{"formula": "SrCdClF3", "sg": "P4/nmm", "xc": "r²SCAN", "ρ [g/cm³]": 5.00, "energy above the lowest-energy combination of other phases [meV atom⁻¹]": 61, "cohesive energy per atom [eV/atom]": 4.16}
{"formula": "HfTiSe", "sg": "P4/nmm", "xc": "r²SCAN+rVV10", "ρ [g/cm³]": 8.77, "energy above the lowest-energy combination of other phases [meV atom⁻¹]": 52, "cohesive energy per atom [eV/atom]": 5.68, "density of states at the Fermi level [per eV per atom]": 0.42}
{"formula": "Sr2LaF7", "sg": "Imm2", "xc": "r²SCAN", "ρ [g/cm³]": 5.00, "energy above the lowest-energy combination of other phases [meV atom⁻¹]": 63}
{"formula": "Ni7Cd2B7", "sg": "Imma", "xc": "r²SCAN", "ρ [g/cm³]": 7.66, "energy above the lowest-energy combination of other phases [meV atom⁻¹]": 34, "cohesive energy per atom [eV/atom]": 5.06, "density of states at the Fermi level [per eV per atom]": 0.29}
{"formula": "LaPdCu4", "sg": "Cmmm", "xc": "r²SCAN", "ρ [g/cm³]": 8.68, "energy above the lowest-energy combination of other phases [meV atom⁻¹]": -12, "cohesive energy per atom [eV/atom]": 4.25, "density of states at the Fermi level [per eV per atom]": 0.48}
{"formula": "Ti2HgN", "sg": "P63/mmc", "xc": "r²SCAN", "ρ [g/cm³]": 9.10, "energy above the lowest-energy combination of other phases [meV atom⁻¹]": -34, "cohesive energy per atom [eV/atom]": 4.80, "density of states at the Fermi level [per eV per atom]": 0.46}
{"formula": "LaPtP", "sg": "P-6m2", "xc": "r²SCAN", "ρ [g/cm³]": 9.53, "energy above the lowest-energy combination of other phases [meV atom⁻¹]": 6, "cohesive energy per atom [eV/atom]": 5.88, "density of states at the Fermi level [per eV per atom]": 0.39}
{"formula": "Pd3TlH", "sg": "Pm-3m", "xc": "r²SCAN+rVV10", "ρ [g/cm³]": 12.91, "energy above the lowest-energy combination of other phases [meV atom⁻¹]": -96, "cohesive energy per atom [eV/atom]": 3.91, "density of states at the Fermi level [per eV per atom]": 0.08}
{"formula": "ScGe", "sg": "Cmcm", "xc": "r²SCAN", "ρ [g/cm³]": 5.12, "energy above the lowest-energy combination of other phases [meV atom⁻¹]": -41, "cohesive energy per atom [eV/atom]": 4.85, "density of states at the Fermi level [per eV per atom]": 0.47}
{"formula": "KB4O6Br", "sg": "P3", "xc": "r²SCAN", "ρ [g/cm³]": 1.85, "energy above the lowest-energy combination of other phases [meV atom⁻¹]": 60, "cohesive energy per atom [eV/atom]": 6.06}
{"formula": "BaEuO2", "sg": "P4/nmm", "xc": "r²SCAN", "ρ [g/cm³]": 7.11, "energy above the lowest-energy combination of other phases [meV atom⁻¹]": 48, "cohesive energy per atom [eV/atom]": 5.32, "density of states at the Fermi level [per eV per atom]": 0.42}
{"formula": "PaC", "sg": "Pmmm", "xc": "r²SCAN+rVV10", "ρ [g/cm³]": 11.22, "energy above the lowest-energy combination of other phases [meV atom⁻¹]": 373, "cohesive energy per atom [eV/atom]": 7.49, "density of states at the Fermi level [per eV per atom]": 0.80}